B2 RuSi, compare: structure
functional: LDA against the same structure
total energy in the local density approximation minus that of the lower structure in the attempt's report: -10 meV/atom